Computed values

* NiAs-type IrSn (P6_3/mmc, No. 194), +1% biaxial strain in the (11-20) plane: HSE06 hybrid DFT N(E) within ~0.2 eV of EF 0.287 states/eV per atom, average electron speed at the Fermi level 10.49 10⁵ m/s, strain energy 2.589 meV per atom, average of the two in-plane principal stresses (tension taken as positive) 2.074 GPa
* Li3Te (Pm-3m), on the lattice of Ag3Te: optB86b-vdW N(E) within ~0.2 eV of EF 0.194 states/eV per atom